crystal	symmetry	case	method	result
In3Al3P5As	P3m1	-	GGA-PBEsol	lowest Γ-point phonon frequency excluding acoustic modes (imaginary reported as negative) 35.65 cm-1; mean phonon thermal conductivity κph at a temperature of 300 K 18.35 W m⁻¹ K⁻¹; basal-plane (⊥ c) lattice thermal conductivity at T = 300 K 23.00 W m⁻¹ K⁻¹; directionally averaged lattice thermal conductivity at 300 K without isotope scattering 18.38 W m⁻¹ K⁻¹
Al5Ir4Ti	P4/mmm, No. 123	-	MACE-MPA-0 (machine-learned potential)	lowest Γ-point phonon frequency excluding acoustic modes (imaginary reported as negative) 57.78 cm-1
CdPbSSe	P63mc, No. 186	cell parameters taken from HgCdSSe	BEEF-vdW	lowest Γ-point phonon frequency excluding acoustic modes (imaginary reported as negative) -30.33 cm-1
NiPtSe4	P2/m, No. 10	cell parameters taken from PtNiS4	rVV10	lowest Γ-point phonon frequency excluding acoustic modes (imaginary reported as negative) 105.5 cm-1
Al2WO6	P-31m	-3.6% biaxial strain in the (0001) plane, other dimensions held	r2SCAN+D3(BJ)-ATM	lowest Γ-point phonon frequency excluding acoustic modes (imaginary reported as negative) 286.1 cm-1; average high-frequency dielectric constant 4.745; polarization-averaged long-wavelength refractive index 2.178; extraordinary minus ordinary refractive index 0.159
NiPt2Fe	P4/mmm, No. 123	(001) in-plane biaxial strain of +1%, no out-of-plane cell relaxation	GGA-PBEsol	lowest Γ-point phonon frequency excluding acoustic modes (imaginary reported as negative) 101.2 cm-1
Ga4P3Sb	Amm2	-	GGA-PBEsol	lowest Γ-point phonon frequency excluding acoustic modes (imaginary reported as negative) 44.28 cm-1
V2Nb4CN5	P3m1, No. 156	-	GGA-PBEsol	lowest Γ-point phonon frequency excluding acoustic modes (imaginary reported as negative) 81.92 cm-1; ab-plane electron-phonon resistivity at 300 K 18.65 μΩ-cm; phonon-limited resistivity along the c axis at 300 K 55.10 μΩ-cm; EPC constant λ 0.259; mean free path le of conduction electrons at 300 K 8.134 nm
AlGa3In4As8	P-4m2, No. 115	-	PET-OMat-S (machine-learned potential)	lowest Γ-point phonon frequency excluding acoustic modes (imaginary reported as negative) 33.49 cm-1; mean phonon thermal conductivity κph at a temperature of 300 K 13.71 W m⁻¹ K⁻¹; basal-plane (⊥ c) lattice thermal conductivity at T = 300 K 15.27 W m⁻¹ K⁻¹; κL along the c axis at 300 K 10.59 W m⁻¹ K⁻¹; directionally averaged lattice thermal conductivity at 300 K without isotope scattering 13.76 W m⁻¹ K⁻¹
In4AsP3	Pm-3m	-1% uniaxial strain along [110]	GFN1-xTB (tight binding)	lowest Γ-point phonon frequency excluding acoustic modes (imaginary reported as negative) 31.06 cm-1
Sn3SiGe4	Pmm2, No. 25	at p = 1.5 GPa	r²SCAN	lowest Γ-point phonon frequency excluding acoustic modes (imaginary reported as negative) 40.13 cm-1
AlTa8	I4/mmm, No. 139	+1% biaxial strain parallel to (001)	EAM (force field)	lowest Γ-point phonon frequency excluding acoustic modes (imaginary reported as negative) 67.94 cm-1